DFT results

unsupported 8-cation-layer ZrO2 (100) slab cleaved from the tetragonal P42/nmc phase, planes indexed using lattice constants 3.6, 3.6, 5.2 Å, after adsorption of 5 H2O on each face of the 37 Å² cell; one-shot HSE06 on r2SCAN+rVV10 orbitals and geometries (remark: not checked against measurements); excess energy over the bulk monoclinic (P21/c) polymorph and free H2O molecules at 0 K: -67.1 meV per cation; E(parent bulk) − E(monoclinic P21/c bulk): 96.6 meV per cation
polar o-phase (Pca21) HfO2 (100) film with 2 layers of metal ions and vacuum on both sides, c as the polar axis, uptake of 2 H2O per surface in a 25 Å² cell; r2SCAN+rVV10 (remark: not checked against measurements); excess energy over the bulk monoclinic (P21/c) polymorph and free H2O molecules at 0 K: -6.2 meV per cation; E(parent bulk) − E(monoclinic P21/c bulk): 44.8 meV per cation
unsupported 8-cation-layer Hf0.5Zr0.5O2 (100) slab cleaved from the tetragonal P42/nmc phase, indices in the a, b, c = 3.6, 3.6, 5.2 Å setting, Hf/Zr alternating plane by plane, after adsorption of 2 H2O per side per 37 Å² cell; r2SCAN on r2SCAN+rVV10 geometries (remark: not checked against measurements); excess energy over the bulk monoclinic (P21/c) polymorph and free H2O molecules at 0 K: 151.7 meV per cation; E(parent bulk) − E(monoclinic P21/c bulk): 113.7 meV per cation